Ni2GaSbO6 (R3) by r2SCAN+U => linear pressure coefficient of E_g 27.5 meV/GPa, calculated hydrostatic deformation potential of the gap (dE_g/dlnV) -5.57 eV, calculated volume deformation potential of the minimum direct band gap -5.66 eV, relative change in magnetic moment per unit volumetric strain, (dM/M)/(dV/V) 0.07, bulk modulus 202 GPa
ScAl3Ge3 (R-3) by r²SCAN => color coordinate L* 75, CIELAB a* 0.00, CIE 1976 b* coordinate -2, chroma in the CIE L*a*b* colour space 2
CaMg2P2 (P-3m1) by r²SCAN => linear pressure coefficient of E_g -24.5 meV/GPa, calculated hydrostatic deformation potential of the gap (dE_g/dlnV) 1.49 eV, calculated volume deformation potential of the minimum direct band gap -0.51 eV, bulk modulus 61.0 GPa
FeGaCl6 (Cm) by r2SCAN+U+rVV10 => c-axis hole mass m_h,c 3.3 m_0, hole mass along the b-axis 10 m_0
La2Pd9Al16 (Immm) by r²SCAN => heat of formation -0.81 eV per atom
NaHgRhF6 (P-31c) by r2SCAN shifted to the HSE06 gap => energy at which direct absorption first reaches 1 per micrometre 3.50 eV, calculated optical absorption onset relative to E_g 0.14 eV, energy at which direct absorption first reaches 10 per micrometre 3.63 eV, α_dir(589 nm) 0.00 per μm, photovoltaic efficiency limit of a 0.5 μm film from direct optical transitions 1.3 %
RaCrN2 (Cmce) by r²SCAN => V_zz at the Ra nucleus -25.2 ×10²¹ V/m², asymmetry parameter of the electric field gradient at Ra 0.86, V_zz at the Cr nucleus 2.99 ×10²¹ V/m², asymmetry parameter of the electric field gradient at Cr 0.58, Cr quadrupolar coupling constant C_Q (absolute value) 10.8 MHz, max. NQR freq. (Cr) 5.72 MHz
RuRh2Ga3 (P4/mmm) by r²SCAN => volume 13.5 Å^3/atom
Rb3Bi2SbTe6 (C2/m) by r2SCAN+rVV10 => nearest-neighbour Sb–Te distance 3.10 angstrom, nearest-neighbour Bi–Te distance 3.16 angstrom, nearest-neighbour Rb–Te distance 3.62 angstrom
C18H24FeN14O6 (R-3) by r2SCAN+rVV10 => nearest-neighbour N–H distance 1.03 angstrom, nearest-neighbour C–H distance 1.08 angstrom, nearest-neighbour O–N distance 1.25 angstrom, nearest-neighbour C–N distance 1.33 angstrom, nearest-neighbour Fe–N distance 1.99 angstrom
Sc2NiPt (Fm-3m) by r²SCAN => Bader volume averaged over Sc sites 10.4 Å^3, Bader volume averaged over Ni sites 18.8 Å^3, Bader volume averaged over Pt sites 27.4 Å^3
Mg5PdIn2 (I4/mmm) by r²SCAN => density of states at the Fermi level 0.35 per eV per atom
MgPd2In4 (R-3m) by r²SCAN => Pd 4d PDOS at E_F (states/eV/Pd atom) 0.17, In 5s PDOS at E_F (states/eV/In atom) 0.075, In 5p PDOS at E_F (states/eV/In atom) 0.48
Ba3La2Ti2Nb2O15 (P-3m1) by r2SCAN with spin–orbit coupling => valence-band spin-splitting energy 0.00 meV, k-linear spin-splitting coefficient of the valence band 0.00 eV Å, conduction band spin-splitting energy 0.00 meV, coefficient α of the linear-in-k spin splitting in the conduction band 0.00 eV Å
HgHfS2 (R3m) by r2SCAN with spin–orbit coupling => valence-band spin-splitting energy 14 meV, conduction band spin-splitting energy 2 meV
Pt2HfSi (Cmcm) by r²SCAN => nearest-neighbour Pt–Si distance 2.43 angstrom, nearest-neighbour Hf–Si distance 2.73 angstrom